clean TiN(100), reaction InCp → C5H4In* + H* (by C-H scission, on the surface's metal atoms; InCp = (cyclopentadienyl)indium), 1.16 nm² cell, gas at 10 Pa by transition-state theory on r²SCAN+rVV10 (remark: this method missed its lab check on sticking probabilities; its electronic state is in doubt; with estimated vibrations) -> log10 of the forward prefactor in s⁻¹ at 250 °C, with the adsorbed state as the initial state 12.4, log10 of the rate constant from the adsorbed state in s⁻¹ at 250 °C -1.5
a-Ta₂O₅ slab with 4.7 surface OH per nm², reaction O-H* + HfCl4 → O-HfCl3* + HCl at a full inhibitor layer of butylphosphonic acid (bound by BuPO3H2 + OH* → PC4H10O3* + H2O; 4.7 per nm²), less one molecule per cell,, 1.27 nm² cell, gas at 10 Pa by transition-state theory on r²SCAN+rVV10 (remark: not checked against measurements; an unconfirmed saddle; one patch of a glass that a learned potential made; the reference layer relaxed to a lower form; the slab has a lower form; with estimated vibrations) -> log10 of the forward prefactor in s⁻¹ at 250 °C, with the adsorbed state as the initial state 13.1, log10 of the rate constant from the adsorbed state in s⁻¹ at 250 °C -7.8